First-principles data

FeCo4Sn in C2/m / GGA-PBEsol / formation energy 0.05 eV/atom
Lu2ScAlO6 in C2/m, monoclinic / vdW-DF2 / formation energy -3.70 eV/atom
Ba2PbTeO6 in C2/m / LAK (remark: doubtful: it includes the strain energy of another functional's geometry) / formation energy -2.23 eV/atom
CrHf2Pd in Fm-3m, cubic / GGA-PBEsol / formation energy -0.24 eV/atom
LiAgScAlS4 in I-4, tetragonal / HSE / formation energy -1.36 eV/atom
Gd3Si2P4 in C2/c, monoclinic / PBE+U / formation energy -0.74 eV/atom
Fe2PtGa3 in P4/mmm / r²SCAN (remark: doubtful: it relaxed to a cell whose proportions differ from the given one's by over 8%) / formation energy -0.15 eV/atom
Pb4CdSnS6 in P2/m / PET-OMat-S (machine-learned potential) / formation energy -0.51 eV/atom
SnMoSe4 in C2/m, monoclinic / rev-vdW-DF2 / formation energy -0.31 eV/atom
Mo2SnS6 in P3m1 / rev-vdW-DF2 / formation energy -0.67 eV/atom
InAl6Sb7 in R3, rhombohedral / HSE / formation energy -0.28 eV/atom
Sr2RuFeS6 in C2/m, monoclinic / GGA-PBEsol / formation energy -0.88 eV/atom